DFT results

Q: What does DFT-HSE06 give for a neutral vacant La site (site 2 of 2) in La3ScY12 (space group P4/mmm) (supercell of 32 atoms)?
A: The DOS near EF (about ±0.4 eV) is 1.371 states/eV per atom.

Task: estimate the DFT-r2SCAN result for Au substituting for Ag in Pt3Ag (space group P-6m2) (1 in 9).
Answer: DOS near EF (about ±0.4 eV) 1.044 states/eV per atom

Task: estimate the DFT-PBEsol result for a neutral vacant Ca site in As4CaY2Zr (space group P2/m) (supercell of 32 atoms).
Answer: DOS near EF (about ±0.4 eV) 0.311 states/eV per atom

Q: What does DFT-PBEsol give for a neutral vacant Ta site in O4TaV (space group I4_1md) (supercell of 36 atoms)?
A: The DOS near EF (about ±0.4 eV) is 0.305 states/eV per atom, the spin polarization near the Fermi level is 86.99 %, the net spin magnetisation per cell is 7 Bohr magnetons and the largest on-site spin moment is 1.403 Bohr magnetons.